[r²SCAN] interstitial O near the interface of SiO2 on 4H-SiC(1-100), 1.8 Å into the 4H-SiC from interface 2, bonded to 1 C + 1 Si at charge +2, bonded to 3 Si at charge -2 (remark: one site in one model; one charge is only metastable; includes a wider rearrangement of the stack; the defect moves or rebonds away from this site; the same calculation in HSE06 missed its lab check): thermodynamic charge-state transition energy (+1/0) measured from the valence band top of 4H-SiC = -0.83 eV, thermodynamic charge-state transition energy (0/-1) measured from the valence band top of 4H-SiC = 4.46 eV, thermodynamic charge-state transition energy (0/-2) measured from the valence band top of 4H-SiC = 3.13 eV